First-principles data

Formula, System, Method, Remark, E_seg vs. substitutional solute in bulk Cu (E_seg < 0: segregation favored) [eV]
Na at the Σ5 (310)[001] symmetric tilt grain boundary in fcc Cu, "substituting for Cu 2.1 Å from the boundary plane, one solute atom per 0.81 nm²", r2SCAN meta-GGA, this method missed its lab check, -0.32